{"compound": "Cd2 S3 Se1 Zn2", "space_group": "P3m1", "system": "+1.5% biaxial strain in the (0001) plane", "method": "PET-OMAD-S (machine-learned potential)", "V/N [A^3/atom]": 23.2}
{"compound": "Se4 Sn1 Ti1", "system": "2D form, -0.75% biaxial strain in its plane", "method": "DFT (PBEsol)", "remark": "without LO-TO splitting", "top zone-centre optical mode [cm⁻¹]": 275}